At the DFT (PBE) level, willemite-II Si3N4 (space group I-43d) (-2.4% uniaxial strain along [111]) (remark: doubtful) shows a conduction-band effective mass of 0.75 m_e. Measurements on Si3N4 (amorphous) find an electron mass of 0.5 m_e (film, approximate value). According to DFT (PBE), cubic barium metatitanate (space group No. 221) (-1.2% (001) biaxial strain) has a conduction-band effective mass of 0.60 m_e. As measured, unstrained BaTiO3 (phase not stated) has an electron mass of 10 m_e (smallest effective mass, slightly oxygen-deficient). At the PBE+D3(BJ) level, CdI2-type hafnium(IV) sulfide (+1.5% (0001) biaxial strain) shows a conduction-band effective mass of 0.64 m_e. At the mBJ level, GaNO₄ (space group No. 82) shows a conduction-band effective mass of 0.70 m_e. At the mBJ level, TiSi₂GeO₈ (space group No. 2) (fixed SnSi₂GeO₈ cell) (remark: doubtful) shows a conduction-band effective mass of 3.17 m_e. At the DFT-LDA level, trigermanium tetranitride (space group No. 220) (+2.4% [110] uniaxial strain) shows a conduction-band effective mass of 0.21 m_e. At the DFT (PBEsol) level, Y₂Mn₂O₇ (space group No. 227) (+1% (110) biaxial strain) (remark: doubtful) shows a conduction-band effective mass of 1.09 m_e. According to revPBE+D3(BJ), B₄N₃P (space group No. 187) has a conduction-band effective mass of 0.07 m_e.